tetragonal HfNb2Mo (space group P4/mmm, tetragonal) (strained +3% in shear between [001] and [100]) was studied in PBEsol, where its electronic density of states near the Fermi level (within about 0.2 eV) equals 1.195 states/eV per atom, its average band velocity magnitude at E_F equals 4.284 10⁵ m/s, its E(ε) − E(0) equals 1.986 meV atom⁻¹ and its shear stress τ equals 1.173 GPa.